Calculated properties

CaS3Sr2 (Immm, no. 71) by r²SCAN+rVV10 shifted to the HSE06 gap → lowest photon energy with direct absorption coefficient α_dir ≥ 1 μm⁻¹ 3.98 eV, calculated offset of the absorption onset above the band gap 0.57 eV, lowest photon energy with direct absorption coefficient α_dir ≥ 10 μm⁻¹ 4.14 eV, direct-transition absorption coefficient α(589 nm) 0.00 per μm, ideal solar cell efficiency for a 0.5 μm thick absorber with direct absorption only 0.0 %
Ba2F10Mg3 (C2/m, no. 12) by r²SCAN shifted to the HSE06 gap → lowest photon energy with direct absorption coefficient α_dir ≥ 1 μm⁻¹ 9.57 eV, calculated offset of the absorption onset above the band gap 0.09 eV, lowest photon energy with direct absorption coefficient α_dir ≥ 10 μm⁻¹ 10.39 eV, direct-transition absorption coefficient α(589 nm) 0.00 per μm, ideal solar cell efficiency for a 0.5 μm thick absorber with direct absorption only 0.0 %